With DFT (PBE), we obtain for Ni₆CuIn₂Au₃ (Pmm2) (remark: doubtful: it includes the strain energy of another functional's geometry) a mixing energy relative to Ni₆CuIn₅ and Ni₆CuAu₅ in the Pmm2 structure of -31.59 meV per atom.